Computed values

Q: What does r2SCAN+D3(BJ) give for C6H16Al2Cl4N2 (P-1) (at 1.5 GPa)?
A: The lowest zone-center optical phonon frequency (negative if imaginary) is 60.92 cm^-1.

Task: estimate the MACE-MPA-0 (machine-learned potential) result for Ni₅Al intermetallic (#59).
Answer: lowest zone-center optical phonon frequency (negative if imaginary) 85.87 cm^-1

Q: What does optB88-vdW give for kotulskite (palladium monotelluride) (+1.5% shear deformation between [11̄00] and [0001])?
A: The lowest zone-center optical phonon frequency (negative if imaginary) is 69.83 cm^-1.

Task: estimate the MACE-MPA-0 (machine-learned potential) result for MgSc₂CSn (#123).
Answer: lowest zone-center optical phonon frequency (negative if imaginary) 110.3 cm^-1

Q: What does DFT-PBEsol give for calcium cadmium zinc selenide (CaCdZnSe₃) (#44)?
A: The lowest zone-center optical phonon frequency (negative if imaginary) is 31.00 cm^-1, the average high-frequency dielectric constant is 6.172 and the orientationally averaged refractive index in the long-wavelength limit is 2.484.

Task: estimate the SevenNet-0 (machine-learned potential) result for Ti₄Fe intermetallic (#87).
Answer: lowest zone-center optical phonon frequency (negative if imaginary) 101.0 cm^-1

Q: What does GFN1-xTB (tight binding) give for TaRu₇ intermetallic (#225)?
A: The lowest zone-center optical phonon frequency (negative if imaginary) is 59.46 cm^-1.

Task: estimate the MACE-MPA-0 (machine-learned potential) result for Mg₂LuSbO₆ (#12).
Answer: lowest zone-center optical phonon frequency (negative if imaginary) 54.64 cm^-1